Calculated properties

Within PET-OMat-S (machine-learned potential), W2CoCu [P4/mmm] is found to have a volume of 14 Å³ per atom.
When unstrained Mn3Ga (tetragonal D0_22, I4/mmm) is measured, the saturation moment per atom is 0.25 μB (approximate value). Mn3Ga [P21/m] (+1% biaxial strain in the (010) plane) was studied in PBE (remark: doubtful: the run may have ended in a false, metastable or unconverged electronic or spin state), where its net magnetic moment equals 0.0 μB per atom.
Within PBEsol, stephanite (Ag5SbS4) ((010) biaxial strain, ε = +1%) is found to have a mean electron effective mass of 0.17 electron masses.
Pb6SSe2Te3 [C2, monoclinic] was studied in HSE06@PBE, where its calculated smallest direct gap equals 0.907 eV.
Within PBEsol, RuNi [P4/mmm] is found to have a lattice constant a of 2.562 Å, a lattice constant c of 3.630 Å, a density of 11.14 g/cm³, a mean distance to the nearest neighbour of 2.562 Å, a shortest distance from Ni to its first shell of neighbours of 2.562 Å and a longest distance from Ni to its first shell of neighbours of 2.564 Å.
ordered Mg0.25Cd0.25Hg0.5Te [Pmm2, orthorhombic] was studied in PBE, where its calculated band gap equals 0.2 eV.
TiNb2TaC4 [P2/m] was studied in MACE-MPA-0 (machine-learned potential), where its shear modulus (Hill average) equals 200.3 GPa, its Young's modulus (Hill average) equals 498.4 GPa, its Poisson's ratio (Hill average) equals 0.244, its longitudinal speed of sound in a polycrystal equals 8.250 km/s, its transverse speed of sound in a polycrystal equals 4.800 km/s and its elastic Debye temperature equals 711.9 K.
In experiments on unstrained TiO2 (anatase, I41/amd), the smallest direct gap is 3.5 eV. titanium dioxide-II [Pbcn, orthorhombic] (under biaxial strain of -1.5% in the (001) plane, other dimensions fixed) was studied in HSEsol, where its calculated smallest direct gap equals 4.163 eV.
CuGa5Se8 [P-42m] (-2.4% uniaxial strain along [110]) was studied in LDA, where its energy relative to the unstrained cell equals 3.809 meV/atom and its uniaxial stress, positive in tension equals -2.298 GPa.
ordered In0.25Ga0.75Se0.25S0.75 [P3m1, trigonal] (under uniaxial strain of -3% in the [0001] direction) was studied in optB88-vdW, where its energy relative to the unstrained cell equals 3.085 meV/atom and its uniaxial stress, positive in tension equals -1.420 GPa.
Pd8In3Sn [P-6m2, hexagonal] was studied in AM05, where its calculated band gap equals 0.0 eV.
cubic perovskite potassium bismuthate was studied in PET-OMat-S (machine-learned potential), where its longitudinal speed of sound in a polycrystal equals 5.258 km/s, its transverse speed of sound in a polycrystal equals 3.260 km/s and its elastic Debye temperature equals 426.6 K.